Relaxed structures from a DFT study of an adlayer of Me-amd on Al-terminated NiAl(100)

They can include metastable forms and reference structures, such as a clean host or a free molecule. Learned potentials proposed many of the starting structures, and made any amorphous part.

A slab (Al48C4H9N2Ni36), relaxed in rev-vdW-DF2 with the first 48 atoms held:
99
Lattice="10.3862 0 0 -3.9947 9.5872 0 0 0 27.5" pbc="T T F"
Al 1.997 0.4 6
Al 5.992 1.198 6
Al -0.399 1.997 6
Al 3.595 2.796 6
Al 7.59 3.595 6
Al 1.198 4.394 6
Al 5.193 5.193 6
Al -1.198 5.992 6
Al 2.796 6.791 6
Al 6.791 7.59 6
Al 0.399 8.389 6
Al 4.394 9.188 6
Ni 0 0 7.44
Ni 3.995 0.799 7.44
Ni 7.989 1.598 7.44
Ni 1.598 2.397 7.44
Ni 5.593 3.196 7.44
Ni -0.799 3.995 7.44
Ni 3.196 4.794 7.44
Ni 7.19 5.593 7.44
Ni 0.799 6.392 7.44
Ni 4.794 7.19 7.44
Ni -1.598 7.989 7.44
Ni 2.397 8.788 7.44
Al 1.997 0.4 8.881
Al 5.992 1.198 8.881
Al -0.399 1.997 8.881
Al 3.595 2.796 8.881
Al 7.59 3.595 8.881
Al 1.198 4.394 8.881
Al 5.193 5.193 8.881
Al -1.198 5.992 8.881
Al 2.796 6.791 8.881
Al 6.791 7.59 8.881
Al 0.399 8.389 8.881
Al 4.394 9.188 8.881
Ni 0 0 10.321
Ni 3.995 0.799 10.321
Ni 7.989 1.598 10.321
Ni 1.598 2.397 10.321
Ni 5.593 3.196 10.321
Ni -0.799 3.995 10.321
Ni 3.196 4.794 10.321
Ni 7.19 5.593 10.321
Ni 0.799 6.392 10.321
Ni 4.794 7.19 10.321
Ni -1.598 7.989 10.321
Ni 2.397 8.788 10.321
Al 1.994 0.366 11.762
Al 6.008 1.22 11.759
Al -0.4 2.007 11.782
Al 3.625 2.812 11.762
Al 7.59 3.598 11.776
Al 1.19 4.391 11.782
Al 5.198 5.196 11.784
Al -1.201 5.991 11.776
Al 2.768 6.773 11.764
Al 6.79 7.583 11.783
Al 0.386 8.366 11.759
Al 4.4 9.22 11.764
Ni 0.002 0.004 13.243
Ni 3.993 0.8 13.155
Ni 1.669 2.35 13.186
Ni 3.193 4.79 13.244
Ni 4.726 7.236 13.201
Ni 2.405 8.783 13.155
Ni 7.998 1.66 13.328
Ni 5.643 3.221 13.331
Ni -0.834 4.018 13.291
Ni 7.214 5.577 13.285
Ni 0.745 6.36 13.328
Ni -1.602 7.934 13.33
Al 2.022 0.378 14.619
Al 5.964 1.147 14.556
Al -0.326 2.007 14.609
Al 3.625 2.781 14.619
Al 1.217 4.322 14.61
Al 5.169 5.258 14.611
Al 2.762 6.799 14.62
Al 6.721 7.588 14.611
Al 0.436 8.434 14.556
Al 4.373 9.216 14.62
Al 7.599 3.624 14.72
Al -1.222 5.973 14.719
N 7.776 3.794 16.645
N -1.319 5.752 16.644
H 6.292 2.329 16.864
H -0.571 7.698 16.863
C -1.868 4.709 17.286
C 7.098 2.781 17.462
C -0.665 6.779 17.462
H 7.776 1.966 17.769
H 0.353 6.484 17.773
H -1.259 7.042 18.35
H 6.622 3.219 18.353
C -1.635 4.556 18.77
H 8.747 3.5 19.059
H -0.67 4.983 19.061
H 7.967 5.067 19.353

A slab (Al48C4H9N2Ni36), relaxed in rev-vdW-DF2 with the first 48 atoms held:
99
Lattice="10.3862 0 0 -3.9947 9.5872 0 0 0 27.5" pbc="T T F"
Al 1.997 0.4 6
Al 5.992 1.198 6
Al -0.399 1.997 6
Al 3.595 2.796 6
Al 7.59 3.595 6
Al 1.198 4.394 6
Al 5.193 5.193 6
Al -1.198 5.992 6
Al 2.796 6.791 6
Al 6.791 7.59 6
Al 0.399 8.389 6
Al 4.394 9.188 6
Ni 0 0 7.44
Ni 3.995 0.799 7.44
Ni 7.989 1.598 7.44
Ni 1.598 2.397 7.44
Ni 5.593 3.196 7.44
Ni -0.799 3.995 7.44
Ni 3.196 4.794 7.44
Ni 7.19 5.593 7.44
Ni 0.799 6.392 7.44
Ni 4.794 7.19 7.44
Ni -1.598 7.989 7.44
Ni 2.397 8.788 7.44
Al 1.997 0.4 8.881
Al 5.992 1.198 8.881
Al -0.399 1.997 8.881
Al 3.595 2.796 8.881
Al 7.59 3.595 8.881
Al 1.198 4.394 8.881
Al 5.193 5.193 8.881
Al -1.198 5.992 8.881
Al 2.796 6.791 8.881
Al 6.791 7.59 8.881
Al 0.399 8.389 8.881
Al 4.394 9.188 8.881
Ni 0 0 10.321
Ni 3.995 0.799 10.321
Ni 7.989 1.598 10.321
Ni 1.598 2.397 10.321
Ni 5.593 3.196 10.321
Ni -0.799 3.995 10.321
Ni 3.196 4.794 10.321
Ni 7.19 5.593 10.321
Ni 0.799 6.392 10.321
Ni 4.794 7.19 10.321
Ni -1.598 7.989 10.321
Ni 2.397 8.788 10.321
Al 2.027 0.416 11.762
Al 5.992 1.201 11.776
Al -0.408 1.994 11.783
Al 3.601 2.8 11.783
Al 7.588 3.594 11.776
Al 1.17 4.377 11.764
Al 5.192 5.187 11.783
Al -1.212 5.969 11.759
Al 2.802 6.824 11.764
Al 6.788 7.556 11.762
Al 0.415 8.41 11.759
Al 4.394 9.197 11.783
Ni 1.595 2.394 13.244
Ni 3.128 4.839 13.201
Ni 0.807 6.386 13.155
Ni 4.795 7.195 13.244
Ni -1.599 7.99 13.155
Ni -3.924 9.54 13.186
Ni 4.044 0.824 13.33
Ni 7.954 1.621 13.292
Ni 5.616 3.18 13.285
Ni -0.853 3.963 13.328
Ni 7.186 5.537 13.33
Ni 2.405 8.85 13.328
Al 2.026 0.385 14.619
Al -0.38 1.926 14.61
Al 3.571 2.862 14.611
Al 1.164 4.403 14.62
Al 5.123 5.19 14.611
Al -1.162 6.037 14.556
Al 2.775 6.82 14.62
Al 6.816 7.569 14.619
Al 0.372 8.337 14.556
Al 4.468 9.198 14.61
Al 6 1.228 14.72
Al 7.566 3.576 14.72
N 6.167 1.403 16.645
N 7.468 3.355 16.645
H -2.149 5.294 16.86
H 0.68 9.534 16.86
C 6.91 2.318 17.288
C 5.478 0.399 17.463
C 8.129 4.378 17.462
H -1.245 4.074 17.78
H 2.154 9.169 17.78
H 4.996 0.844 18.346
H 7.533 4.652 18.346
C 7.131 2.171 18.774
H 7.115 1.117 19.07
H 8.096 2.593 19.071
H 6.346 2.692 19.347

A slab (Al48C4H9N2Ni36), relaxed in rev-vdW-DF2 with the first 48 atoms held:
99
Lattice="10.3862 0 0 -3.9947 9.5872 0 0 0 27.5" pbc="T T F"
Al 1.997 0.4 6
Al 5.992 1.198 6
Al -0.399 1.997 6
Al 3.595 2.796 6
Al 7.59 3.595 6
Al 1.198 4.394 6
Al 5.193 5.193 6
Al -1.198 5.992 6
Al 2.796 6.791 6
Al 6.791 7.59 6
Al 0.399 8.389 6
Al 4.394 9.188 6
Ni 0 0 7.44
Ni 3.995 0.799 7.44
Ni 7.989 1.598 7.44
Ni 1.598 2.397 7.44
Ni 5.593 3.196 7.44
Ni -0.799 3.995 7.44
Ni 3.196 4.794 7.44
Ni 7.19 5.593 7.44
Ni 0.799 6.392 7.44
Ni 4.794 7.19 7.44
Ni -1.598 7.989 7.44
Ni 2.397 8.788 7.44
Al 1.997 0.4 8.881
Al 5.992 1.198 8.881
Al -0.399 1.997 8.881
Al 3.595 2.796 8.881
Al 7.59 3.595 8.881
Al 1.198 4.394 8.881
Al 5.193 5.193 8.881
Al -1.198 5.992 8.881
Al 2.796 6.791 8.881
Al 6.791 7.59 8.881
Al 0.399 8.389 8.881
Al 4.394 9.188 8.881
Ni 0 0 10.321
Ni 3.995 0.799 10.321
Ni 7.989 1.598 10.321
Ni 1.598 2.397 10.321
Ni 5.593 3.196 10.321
Ni -0.799 3.995 10.321
Ni 3.196 4.794 10.321
Ni 7.19 5.593 10.321
Ni 0.799 6.392 10.321
Ni 4.794 7.19 10.321
Ni -1.598 7.989 10.321
Ni 2.397 8.788 10.321
Al 1.98 0.398 11.748
Al 3.611 2.827 11.749
Al 2.781 6.797 11.738
Al 6.041 1.221 11.839
Al -0.453 1.957 11.808
Al 7.591 3.554 11.788
Al 1.203 4.417 11.752
Al 5.214 5.171 11.769
Al -1.208 5.987 11.784
Al 6.812 7.561 11.755
Al 0.402 8.414 11.769
Al 4.38 9.219 11.789
Ni 1.595 2.429 13.129
Ni 4.789 7.191 13.074
Ni 3.958 0.891 13.162
Ni -0.747 3.972 13.198
Ni 3.217 4.832 13.244
Ni 0.795 6.434 13.238
Ni -1.598 8.022 13.24
Ni 6.384 9.502 13.239
Ni 7.193 5.466 13.341
Ni 2.409 8.755 13.253
Ni 5.542 3.251 13.351
Ni 8.069 1.182 13.758
Al 2.002 0.447 14.562
Al -0.282 1.963 14.643
Al 3.533 2.835 14.629
Al 7.654 3.435 14.561
Al 1.198 4.375 14.614
Al -1.155 5.948 14.614
Al 2.72 6.743 14.591
Al 6.899 7.511 14.581
Al 0.357 8.452 14.593
Al 5.882 1.16 14.664
Al 5.157 5.312 14.693
Al 4.507 8.764 14.976
N 3.575 7.323 16.186
N 5.895 7.761 16.181
C 4.909 6.622 16.365
H 1.964 8.312 17.104
H -3.326 9.251 17.096
C 2.836 7.707 17.401
C 6.464 8.373 17.393
H 4.298 5.071 17.732
H 6.042 5.396 17.73
C 5.051 5.873 17.68
H 2.463 6.824 17.947
H 7.134 7.677 17.925
H 3.446 8.315 18.089
H 5.686 8.72 18.092
H 4.936 6.504 18.577

A slab (Al48C4H9N2Ni36), relaxed in rev-vdW-DF2 with the first 48 atoms held:
99
Lattice="10.3862 0 0 -3.9947 9.5872 0 0 0 27.5" pbc="T T F"
Al 1.997 0.4 6
Al 5.992 1.198 6
Al -0.399 1.997 6
Al 3.595 2.796 6
Al 7.59 3.595 6
Al 1.198 4.394 6
Al 5.193 5.193 6
Al -1.198 5.992 6
Al 2.796 6.791 6
Al 6.791 7.59 6
Al 0.399 8.389 6
Al 4.394 9.188 6
Ni 0 0 7.44
Ni 3.995 0.799 7.44
Ni 7.989 1.598 7.44
Ni 1.598 2.397 7.44
Ni 5.593 3.196 7.44
Ni -0.799 3.995 7.44
Ni 3.196 4.794 7.44
Ni 7.19 5.593 7.44
Ni 0.799 6.392 7.44
Ni 4.794 7.19 7.44
Ni -1.598 7.989 7.44
Ni 2.397 8.788 7.44
Al 1.997 0.4 8.881
Al 5.992 1.198 8.881
Al -0.399 1.997 8.881
Al 3.595 2.796 8.881
Al 7.59 3.595 8.881
Al 1.198 4.394 8.881
Al 5.193 5.193 8.881
Al -1.198 5.992 8.881
Al 2.796 6.791 8.881
Al 6.791 7.59 8.881
Al 0.399 8.389 8.881
Al 4.394 9.188 8.881
Ni 0 0 10.321
Ni 3.995 0.799 10.321
Ni 7.989 1.598 10.321
Ni 1.598 2.397 10.321
Ni 5.593 3.196 10.321
Ni -0.799 3.995 10.321
Ni 3.196 4.794 10.321
Ni 7.19 5.593 10.321
Ni 0.799 6.392 10.321
Ni 4.794 7.19 10.321
Ni -1.598 7.989 10.321
Ni 2.397 8.788 10.321
Al 1.204 4.378 11.748
Al 2.819 6.817 11.749
Al 6.803 7.578 11.738
Al 2.032 0.399 11.789
Al 5.953 1.184 11.787
Al -0.434 2.006 11.755
Al 3.579 2.732 11.808
Al 7.588 3.584 11.784
Al 5.213 5.206 11.752
Al -1.176 6.004 11.769
Al 0.401 8.443 11.84
Al 4.366 9.198 11.769
Ni 3.226 4.803 13.129
Ni -3.992 9.584 13.074
Ni 1.522 2.357 13.238
Ni 5.551 3.235 13.198
Ni -0.769 4.007 13.24
Ni 7.231 5.605 13.238
Ni 0.898 6.393 13.163
Ni 4.821 7.225 13.244
Ni 7.873 1.551 13.341
Ni -1.633 7.987 13.254
Ni 2.467 8.763 13.351
Ni 3.58 0.712 13.759
Al 5.82 1.196 14.56
Al -0.513 2.067 14.581
Al 3.518 2.891 14.643
Al 7.533 3.617 14.614
Al 1.241 4.416 14.562
Al 5.175 5.186 14.613
Al -1.124 5.977 14.593
Al 2.856 6.749 14.629
Al 6.776 7.501 14.592
Al 0.406 8.272 14.665
Al 4.518 9.2 14.693
Al 1.563 0.34 14.977
N 0.106 1.236 16.181
N -3.404 8.513 16.186
C 5.822 9.476 16.365
H 1.042 2.881 17.093
H -1.876 7.403 17.106
C 0.455 1.997 17.392
C -2.768 7.979 17.402
H 8.25 0.465 17.73
H 4.626 8.318 17.734
C 5.077 9.321 17.68
H -0.444 2.354 17.922
H 6.945 7.298 17.949
H 1.069 1.411 18.094
H -2.439 8.776 18.088
H 5.704 9.458 18.578

A slab (Al48C8H18N4Ni36), relaxed in rev-vdW-DF2 with the first 48 atoms held:
114
Lattice="10.3862 0 0 -3.9947 9.5872 0 0 0 27.5" pbc="T T F"
Al 1.997 0.4 6
Al 5.992 1.198 6
Al -0.399 1.997 6
Al 3.595 2.796 6
Al 7.59 3.595 6
Al 1.198 4.394 6
Al 5.193 5.193 6
Al -1.198 5.992 6
Al 2.796 6.791 6
Al 6.791 7.59 6
Al 0.399 8.389 6
Al 4.394 9.188 6
Ni 0 0 7.44
Ni 3.995 0.799 7.44
Ni 7.989 1.598 7.44
Ni 1.598 2.397 7.44
Ni 5.593 3.196 7.44
Ni -0.799 3.995 7.44
Ni 3.196 4.794 7.44
Ni 7.19 5.593 7.44
Ni 0.799 6.392 7.44
Ni 4.794 7.19 7.44
Ni -1.598 7.989 7.44
Ni 2.397 8.788 7.44
Al 1.997 0.4 8.881
Al 5.992 1.198 8.881
Al -0.399 1.997 8.881
Al 3.595 2.796 8.881
Al 7.59 3.595 8.881
Al 1.198 4.394 8.881
Al 5.193 5.193 8.881
Al -1.198 5.992 8.881
Al 2.796 6.791 8.881
Al 6.791 7.59 8.881
Al 0.399 8.389 8.881
Al 4.394 9.188 8.881
Ni 0 0 10.321
Ni 3.995 0.799 10.321
Ni 7.989 1.598 10.321
Ni 1.598 2.397 10.321
Ni 5.593 3.196 10.321
Ni -0.799 3.995 10.321
Ni 3.196 4.794 10.321
Ni 7.19 5.593 10.321
Ni 0.799 6.392 10.321
Ni 4.794 7.19 10.321
Ni -1.598 7.989 10.321
Ni 2.397 8.788 10.321
Al 2.019 0.427 11.766
Al 5.996 1.171 11.755
Al -0.412 2.001 11.752
Al 3.595 2.796 11.781
Al 7.602 3.592 11.752
Al 1.194 4.422 11.755
Al 5.171 5.166 11.766
Al -1.195 6.006 11.763
Al 2.795 6.794 11.775
Al 6.791 7.59 11.758
Al 0.401 8.386 11.775
Al 4.39 9.174 11.763
Ni 7.151 5.602 13.126
Ni -3.955 9.578 13.126
Ni 1.544 2.492 13.246
Ni 5.646 3.101 13.246
Ni 4.039 0.783 13.258
Ni 7.935 1.597 13.253
Ni -0.744 3.996 13.253
Ni 3.151 4.809 13.258
Ni 0.787 6.43 13.319
Ni 4.787 7.123 13.298
Ni -1.591 8.057 13.298
Ni 2.408 8.75 13.319
Al -0.439 1.933 14.55
Al 7.63 3.66 14.55
Al -1.28 5.994 14.532
Al 4.476 9.186 14.531
Al 1.973 0.499 14.601
Al 3.595 2.796 14.579
Al 5.218 5.094 14.601
Al 6.791 7.59 14.622
Al 6.004 1.145 14.679
Al 1.186 4.448 14.679
Al 2.803 6.765 14.681
Al 0.393 8.415 14.681
N 5.787 1.021 16.612
N 1.402 4.573 16.613
N 2.768 6.479 16.613
N 0.428 8.701 16.613
H 7.354 2.384 16.867
H -0.166 3.211 16.866
H -0.375 6.784 16.874
H 3.576 8.393 16.872
C 4.968 0.165 17.242
C 2.221 5.429 17.242
C 6.484 2.015 17.432
C 0.703 3.581 17.434
C 3.5 7.448 17.433
C -0.302 7.731 17.433
H 1.334 2.704 17.667
H 5.851 2.893 17.662
H 4.532 7.121 17.654
H -1.336 8.055 17.652
H 6.868 1.583 18.371
H 0.316 4.016 18.369
H 0.218 7.512 18.38
H 2.978 7.67 18.378
C 4.626 0.412 18.694
C 2.561 5.185 18.696
H 3.619 0.045 18.922
H 4.658 1.484 18.921
H 2.516 4.116 18.929
H 3.573 5.541 18.919
H 1.864 5.705 19.375
H 1.336 9.493 19.375

A slab (Al48C8H18N4Ni36), relaxed in rev-vdW-DF2 with the first 48 atoms held:
114
Lattice="10.3862 0 0 -3.9947 9.5872 0 0 0 27.5" pbc="T T F"
Al 1.997 0.4 6
Al 5.992 1.198 6
Al -0.399 1.997 6
Al 3.595 2.796 6
Al 7.59 3.595 6
Al 1.198 4.394 6
Al 5.193 5.193 6
Al -1.198 5.992 6
Al 2.796 6.791 6
Al 6.791 7.59 6
Al 0.399 8.389 6
Al 4.394 9.188 6
Ni 0 0 7.44
Ni 3.995 0.799 7.44
Ni 7.989 1.598 7.44
Ni 1.598 2.397 7.44
Ni 5.593 3.196 7.44
Ni -0.799 3.995 7.44
Ni 3.196 4.794 7.44
Ni 7.19 5.593 7.44
Ni 0.799 6.392 7.44
Ni 4.794 7.19 7.44
Ni -1.598 7.989 7.44
Ni 2.397 8.788 7.44
Al 1.997 0.4 8.881
Al 5.992 1.198 8.881
Al -0.399 1.997 8.881
Al 3.595 2.796 8.881
Al 7.59 3.595 8.881
Al 1.198 4.394 8.881
Al 5.193 5.193 8.881
Al -1.198 5.992 8.881
Al 2.796 6.791 8.881
Al 6.791 7.59 8.881
Al 0.399 8.389 8.881
Al 4.394 9.188 8.881
Ni 0 0 10.321
Ni 3.995 0.799 10.321
Ni 7.989 1.598 10.321
Ni 1.598 2.397 10.321
Ni 5.593 3.196 10.321
Ni -0.799 3.995 10.321
Ni 3.196 4.794 10.321
Ni 7.19 5.593 10.321
Ni 0.799 6.392 10.321
Ni 4.794 7.19 10.321
Ni -1.598 7.989 10.321
Ni 2.397 8.788 10.321
Al 2.025 0.406 11.755
Al 5.989 1.198 11.776
Al -0.399 1.997 11.781
Al 3.599 2.796 11.776
Al 7.563 3.588 11.755
Al 1.182 4.363 11.767
Al 5.181 5.184 11.763
Al -1.207 6.002 11.752
Al 2.796 6.791 11.758
Al 6.799 7.58 11.752
Al 0.411 8.398 11.763
Al 4.411 9.219 11.767
Ni 0.823 6.358 13.127
Ni 4.77 7.224 13.127
Ni -0.908 4.008 13.245
Ni -3.885 9.574 13.245
Ni 4.036 0.803 13.32
Ni 7.958 1.633 13.257
Ni 1.63 2.361 13.258
Ni 5.552 3.191 13.32
Ni 3.136 4.761 13.299
Ni 7.21 5.541 13.253
Ni -1.618 8.04 13.253
Ni 2.457 8.821 13.298
Al 5.16 5.268 14.532
Al -1.155 6.053 14.55
Al 6.748 7.529 14.549
Al 0.433 8.314 14.532
Al -0.399 1.997 14.58
Al 1.097 4.378 14.601
Al 2.796 6.791 14.621
Al 4.496 9.204 14.6
Al 2.052 0.408 14.679
Al 6.019 1.202 14.683
Al 3.569 2.792 14.683
Al 7.536 3.586 14.679
N 2.084 0.653 16.613
N 6.274 1.344 16.615
N 3.318 2.648 16.616
N 7.507 3.339 16.612
H 4.772 4.132 16.875
H 8.155 5.312 16.867
H -2.561 8.267 16.865
H 0.824 9.447 16.877
C 2.56 1.737 17.244
C 7.034 2.253 17.243
C 5.663 0.296 17.436
C 3.93 3.695 17.436
C 8.154 4.366 17.432
C -2.556 9.212 17.432
H -1.178 4.124 17.66
H 3.23 4.52 17.66
H 2.368 9.057 17.656
H -3.61 9.456 17.664
H 5.258 0.692 18.382
H 4.338 3.298 18.381
H 7.608 4.553 18.371
H -2.008 9.022 18.369
C 2.206 1.954 18.698
C 7.394 2.032 18.695
H 7.453 0.961 18.919
H 1.235 1.503 18.931
H 8.366 2.483 18.925
H 2.149 3.024 18.927
H 2.953 1.505 19.376
H 6.65 2.478 19.377

A slab (Al48C8H18N4Ni36), relaxed in rev-vdW-DF2 with the first 48 atoms held:
114
Lattice="10.3862 0 0 -3.9947 9.5872 0 0 0 27.5" pbc="T T F"
Al 1.997 0.4 6
Al 5.992 1.198 6
Al -0.399 1.997 6
Al 3.595 2.796 6
Al 7.59 3.595 6
Al 1.198 4.394 6
Al 5.193 5.193 6
Al -1.198 5.992 6
Al 2.796 6.791 6
Al 6.791 7.59 6
Al 0.399 8.389 6
Al 4.394 9.188 6
Ni 0 0 7.44
Ni 3.995 0.799 7.44
Ni 7.989 1.598 7.44
Ni 1.598 2.397 7.44
Ni 5.593 3.196 7.44
Ni -0.799 3.995 7.44
Ni 3.196 4.794 7.44
Ni 7.19 5.593 7.44
Ni 0.799 6.392 7.44
Ni 4.794 7.19 7.44
Ni -1.598 7.989 7.44
Ni 2.397 8.788 7.44
Al 1.997 0.4 8.881
Al 5.992 1.198 8.881
Al -0.399 1.997 8.881
Al 3.595 2.796 8.881
Al 7.59 3.595 8.881
Al 1.198 4.394 8.881
Al 5.193 5.193 8.881
Al -1.198 5.992 8.881
Al 2.796 6.791 8.881
Al 6.791 7.59 8.881
Al 0.399 8.389 8.881
Al 4.394 9.188 8.881
Ni 0 0 10.321
Ni 3.995 0.799 10.321
Ni 7.989 1.598 10.321
Ni 1.598 2.397 10.321
Ni 5.593 3.196 10.321
Ni -0.799 3.995 10.321
Ni 3.196 4.794 10.321
Ni 7.19 5.593 10.321
Ni 0.799 6.392 10.321
Ni 4.794 7.19 10.321
Ni -1.598 7.989 10.321
Ni 2.397 8.788 10.321
Al 2.001 0.371 11.761
Al 5.996 1.209 11.767
Al -0.39 2.012 11.783
Al 3.623 2.804 11.761
Al 7.562 3.588 11.761
Al 1.189 4.38 11.783
Al 5.189 5.183 11.767
Al -1.202 6.021 11.761
Al 2.767 6.747 11.755
Al 6.799 7.597 11.767
Al 0.391 8.381 11.767
Al 4.424 9.232 11.755
Ni 4.736 7.229 13.119
Ni 2.455 8.75 13.119
Ni 3.969 0.816 13.234
Ni 1.699 2.329 13.213
Ni -0.9 4.062 13.213
Ni 7.216 5.576 13.234
Ni 0.05 0.031 13.295
Ni 7.998 1.656 13.295
Ni 3.186 4.736 13.295
Ni 0.749 6.361 13.295
Ni 5.593 3.196 13.375
Ni -1.598 7.989 13.375
Al 6 1.102 14.546
Al 5.185 5.29 14.546
Al 6.698 7.56 14.546
Al 0.492 8.419 14.545
Al -0.349 2.074 14.571
Al 1.147 4.317 14.571
Al 2.786 6.775 14.604
Al 4.405 9.204 14.604
Al 2.032 0.397 14.689
Al 3.611 2.766 14.69
Al 7.574 3.626 14.69
Al -1.233 5.995 14.689
N 2.036 0.696 16.621
N 3.336 2.647 16.621
N 7.85 3.745 16.621
N -1.236 5.696 16.621
H 6.425 2.228 16.876
H 4.762 4.162 16.875
H -0.385 7.595 16.875
H -2.811 8.384 16.876
C 2.525 1.778 17.244
C -1.726 4.614 17.244
C 7.273 2.666 17.427
C 3.913 3.725 17.427
C -0.463 6.644 17.426
C -2.734 9.336 17.426
H 0.225 0.094 17.602
H 7.99 1.843 17.603
H 3.197 4.549 17.603
H 0.573 6.299 17.603
H 6.887 3.028 18.392
H 4.3 3.363 18.392
H -0.946 6.862 18.392
H -2.251 9.118 18.392
C 2.139 2.036 18.683
C -1.339 4.356 18.683
H 1.141 1.637 18.896
H 2.128 3.109 18.899
H -1.327 3.283 18.898
H -0.343 4.757 18.897
H 2.847 1.559 19.382
H 8.337 4.831 19.382

A slab (Al48C8H18N4Ni36), relaxed in rev-vdW-DF2 with the first 48 atoms held:
114
Lattice="10.3862 0 0 -3.9947 9.5872 0 0 0 27.5" pbc="T T F"
Al 1.997 0.4 6
Al 5.992 1.198 6
Al -0.399 1.997 6
Al 3.595 2.796 6
Al 7.59 3.595 6
Al 1.198 4.394 6
Al 5.193 5.193 6
Al -1.198 5.992 6
Al 2.796 6.791 6
Al 6.791 7.59 6
Al 0.399 8.389 6
Al 4.394 9.188 6
Ni 0 0 7.44
Ni 3.995 0.799 7.44
Ni 7.989 1.598 7.44
Ni 1.598 2.397 7.44
Ni 5.593 3.196 7.44
Ni -0.799 3.995 7.44
Ni 3.196 4.794 7.44
Ni 7.19 5.593 7.44
Ni 0.799 6.392 7.44
Ni 4.794 7.19 7.44
Ni -1.598 7.989 7.44
Ni 2.397 8.788 7.44
Al 1.997 0.4 8.881
Al 5.992 1.198 8.881
Al -0.399 1.997 8.881
Al 3.595 2.796 8.881
Al 7.59 3.595 8.881
Al 1.198 4.394 8.881
Al 5.193 5.193 8.881
Al -1.198 5.992 8.881
Al 2.796 6.791 8.881
Al 6.791 7.59 8.881
Al 0.399 8.389 8.881
Al 4.394 9.188 8.881
Ni 0 0 10.321
Ni 3.995 0.799 10.321
Ni 7.989 1.598 10.321
Ni 1.598 2.397 10.321
Ni 5.593 3.196 10.321
Ni -0.799 3.995 10.321
Ni 3.196 4.794 10.321
Ni 7.19 5.593 10.321
Ni 0.799 6.392 10.321
Ni 4.794 7.19 10.321
Ni -1.598 7.989 10.321
Ni 2.397 8.788 10.321
Al -1.2 5.959 11.747
Al 0.4 8.419 11.747
Al 2.005 0.42 11.773
Al 6.006 1.209 11.775
Al -0.393 1.991 11.793
Al 3.587 2.804 11.792
Al 7.579 3.585 11.776
Al 1.19 4.373 11.775
Al 5.194 5.17 11.761
Al 2.797 6.79 11.754
Al 6.787 7.591 11.754
Al 4.394 9.213 11.763
Ni 0.808 6.435 13.122
Ni 4.791 7.192 13.091
Ni -1.612 7.936 13.116
Ni 0.038 0.031 13.302
Ni 4.058 0.847 13.258
Ni 7.98 1.603 13.342
Ni 5.609 3.196 13.331
Ni -0.857 3.951 13.259
Ni 3.154 4.767 13.302
Ni 7.225 5.565 13.289
Ni 2.362 8.812 13.283
Ni 1.594 2.396 13.391
Al 5.166 5.277 14.53
Al 4.419 9.104 14.534
Al 2.083 0.312 14.554
Al 1.117 4.474 14.57
Al -1.147 6.026 14.595
Al 2.796 6.807 14.608
Al 6.787 7.578 14.605
Al 0.345 8.354 14.586
Al 5.987 1.191 14.701
Al -0.42 2.001 14.714
Al 3.62 2.801 14.7
Al 7.6 3.605 14.707
N 5.646 1.164 16.631
N 3.86 2.685 16.63
N 7.894 3.569 16.643
N -0.688 2.068 16.651
H 1.018 0.859 16.837
H 2.773 4.462 16.843
H 6.549 5.172 16.779
H 7.417 0.071 16.881
C 4.661 1.815 17.266
C 8.77 2.792 17.297
C 6.484 0.271 17.433
C 7.044 4.451 17.447
C 0.173 1.2 17.457
C 3.057 3.593 17.455
H 2.011 8.876 17.606
H 10.033 0.288 17.796
H 2.126 3.131 17.824
H 6.25 3.899 17.98
H 7.626 5.043 18.173
H 0.596 1.714 18.334
H 3.628 3.981 18.315
H 6.759 0.714 18.402
C 4.418 1.522 18.731
C 8.736 2.745 18.809
H 4.507 0.443 18.913
H 3.417 1.838 19.039
H 8.949 1.735 19.179
H 7.766 3.055 19.207
H -0.886 3.42 19.231
H 5.149 2.026 19.385
